DFT results

According to transition-state theory on r2SCAN+rVV10, a single Sb adatom on Ag(111) (remark: this method missed its lab check on barriers; only a scale, as the barrier is under 3 kT) has a k_hop per path along the easiest direction (T = 25 °C) of 1.3e+11 s⁻¹, a k_hop per path along the easiest direction (T = 100 °C) of 2.1e+11 s⁻¹, a k_hop per path along the easiest direction (T = 250 °C) of 3.8e+11 s⁻¹ and a k_hop per path along the easiest direction (T = 400 °C) of 5.3e+11 s⁻¹.

According to transition-state theory on rev-vdW-DF2//r2SCAN+rVV10, the reaction GeH4 → GeH3* + H* on Cl/Si₀.₅Ge₀.₅(100)-(2×1) (two Cl per dimer, one on each atom) (lateral cell area 1.22 nm², under 10 Pa of gas) (remark: this method missed its lab check on sticking probabilities; one random arrangement of the alloy; the product can fall back, so it assumes a further step that takes 1 s; with estimated vibrations) has a log10 of the net rate per site in s⁻¹ at 150 °C, for this reaction in the absence of competing ones of -17.0, a log10 of the net rate per site in s⁻¹ at 250 °C, for this reaction in the absence of competing ones of -15.8, a log10 of the net rate per site in s⁻¹ at 350 °C, for this reaction in the absence of competing ones of -15.2 and a log10 of the net rate per site in s⁻¹ at 450 °C, for this reaction in the absence of competing ones of -14.8.

At the DFT (r2SCAN) level, the bcc Mo(001) / fcc Ir(001) junction (lower crystal first, 10:13 ratio of surface cells, max. strain 0.8%, 15° between close-packed directions of adjacent crystals) (remark: an idealized interface) shows a net charge per unit area of the bottom Mo from Bader analysis of 7.1 e/nm² and an electrons lost per unit area by the upper Ir (Bader analysis, negative if gained) of -7.1 e/nm².

According to CCSD(T)//ωB97X-D3(BJ), the ion-pair dissociation channel e⁻ + H₂NCH₂CH₂NH₂ → CH₂NH₂⁻ + CH₂NH₂⁺ + e⁻ (gas phase) (parent molecule: ethylenediamine) (remark: not checked against measurements) has a thermochemical threshold E_th(0 K) of 9.95 eV.

According to a mean-field microkinetic model on RPBE//rev-vdW-DF2 (worse than guessing on published processes), the thermal Mo ALD recipe on Mo(110) with MoCl₅ dosed first and AlH₃(N(CH₃)₃) second (doses: 10 Pa for 2 s then 100 Pa for 10 s, with 5 s purges) (remark: this model missed its lab check; some by-products' volatility is assumed; saturation is unsure, as dense layers rebuild the surface; growth; the co-reactant alone keeps depositing its own metal) has a net Mo GPC at 100 °C of 2.5 atoms/nm².

According to ωB97M-V/C-PCM//B3LYP-D4, H₃PO₄-induced splitting of Si(NH₂)₃-NHBH₂ (SiBN model cluster) at its Si–N bond under aqueous conditions (extra explicit waters: 3, etchant: 1 M, mechanism: associative) (remark: this method missed its lab check) has a Gibbs energy ΔG of the post-reactive complex relative to the reactants at infinite separation (25 °C) of -39.2 kJ/mol.

According to ωB97M-V/SMD//B3LYP-D4, the second intermediate in the aqueous cleavage of the B-O bond of B(OH)2-OSi(OH)3 (a cluster model of borosilicate glass) by water (helped by ethylenediamine) (3 further explicit waters, etchant at 1 mol/L, associative path; at this point: adduct) has a WBI(B–O_leaving) of 0.73, a net atomic charge of the boron centre from intrinsic atomic orbitals of 0.86 e and an IAO charge on the leaving O of -0.91 e.

At the r2SCAN+rVV10 level, the reaction Sc (adatom) + Al (top layer) → Sc (top layer) + Al (adatom) (incorporation of an adatom) on clean AlN(101̄0) surface (slab model with a 1.23 nm² lateral cell) shows an average Sc adatom–substrate bond length of 2.05 Å and an average Sc–substrate bond length for Sc incorporated in the top layer of 2.35 Å.

At the HSE06 (relaxed in HSE06) + transition-state theory with r2SCAN prefactors level, oxygen vacancy in amorphous indium–zinc oxide (In:Zn atomic ratio 1:1) (S1 (162-atom structural model)) (remark: a learned potential made the glass; not checked against measurements; corrected for the glass's own relaxation) shows a defect diffusivity at 100 °C in charge state +2, as log10(D in cm²/s) of -16.3, a defect diffusivity at 200 °C in charge state +2, as log10(D in cm²/s) of -13.1, a defect diffusivity at 300 °C in charge state +2, as log10(D in cm²/s) of -11.1 and a defect diffusivity at 400 °C in charge state +2, as log10(D in cm²/s) of -9.7.

According to B2GP-PLYP-D3(BJ)//ωB97X-D3(BJ), the gas-phase dissociative ionization e⁻ + ZnHMe → ZnMe⁺ + H + 2 e⁻ (remark: not checked against measurements) has a thermochemical threshold E_th(0 K) of 10.51 eV.

According to CCSD(T)//ωB97X-D3(BJ), the gas-phase dissociative electron attachment e⁻ + TiCl(OMe)2 → TiCl(OMe) + OCH3⁻ (remark: not checked against measurements) has a thermochemical threshold E_th(0 K) of 3.28 eV.

According to hybrid DFT (HSE06), an Ag interstitial (Agᵢ) in β-Si₃N₄ (lowest-energy configuration for each charge state) (remark: not checked against measurements) has a shift of the defect formation energy on -1.5% hydrostatic volume change, q = -1, Fermi level pinned at the valence band maximum of 121 meV, a shift of the defect formation energy on +1.5% hydrostatic volume change, q = -1, Fermi level pinned at the valence band maximum of -121 meV, a change in defect formation energy at -2% biaxial strain in the (001) plane for charge state -1, with the Fermi level at the VBM of 285 meV, a change in defect formation energy at +2% biaxial strain in the (001) plane for charge state -1, with the Fermi level at the VBM of -277 meV, a ΔE_form (-1% strain, uniaxial stress ∥ [100], q = -1, E_F at VBM, most stable orientation) of -6 meV and a ΔE_form (+1% strain, uniaxial stress ∥ [100], q = -1, E_F at VBM, most stable orientation) of -119 meV.

At the HSE06 on r2SCAN geometries level, an O atom (bonded to 2 In, 1 Ga and 1 Zn; 3.74 Å from the defect) at an O vacancy (charge +2; the missing O was bonded to 2 In, 1 Ga and 1 Zn; nearest metals In at 2.3 Å, Zn at 2.4 Å, In at 2.4 Å, Ga at 2.7 Å and Zn at 3.2 Å) in a-InGaZnO₄ (cooling rate 3 K/ps) (remark: such values missed their lab check; a learned potential made the glass) shows a ¹⁷O quadrupolar coupling constant C_Q of 4.18 MHz.

At the HSE06+rVV10 on r2SCAN+rVV10 geometries level, Bi single atom + V_Se(top) in free-standing 1H-WSe₂ monolayer (adsorption from the upper side, 80 sheet atoms per supercell) shows a HOMO energy relative to the vacuum level on the atom's side of -5.41 eV and an ε_LUMO relative to E_vac on the atom's side of -4.85 eV.

At the r2SCAN+rVV10 level, GaN(0001) with every outermost Ga singly capped (NH₂:NH₃ = 3:1), following NH₂ → F ligand exchange at 8.6 nm⁻² (periodic surface cell, 1.05 nm² in area) (remark: the polar slab has an unscreened field) shows a mean QTAIM (Bader) atomic charge in the starting surface, surface Ga subsequently bonded to 1 added F of 1.68 e, a mean net atomic charge (Bader) after modification, surface Ga with 1 added F neighbors of 1.78 e, an average backbond length to N before the modification for surface Ga bound to 1 of the added F (intact backbonds only) of 1.949 Å and a d_bb(Ga–N), mean over intact back bonds, after modification, surface Ga bonded to 1 added F of 1.939 Å.

According to transition-state theory on r2SCAN+rVV10, the reaction Si-H* + Si2Cl6 → Si-Cl* + SiH(SiCl3)Cl2 on H/Si(100)-(2×1) at one H per dimer atom (lateral cell area 1.18 nm², under 10 Pa of gas) (remark: this method missed its lab check on sticking probabilities) has an Arrhenius activation energy for reaction from the adsorbed state (250 °C) of 1.50 eV, a log10 of the frequency factor for reaction of the adsorbed molecule in s⁻¹ at 250 °C of 12.7, a log10 of the surface reaction rate constant relative to the adsorbed state, k in s⁻¹, T = 250 °C of -1.7, a log10 of the backward rate constant (s⁻¹) at 250 °C of -0.9 and a log10 of the reaction probability per surface collision at 250 °C of -15.5.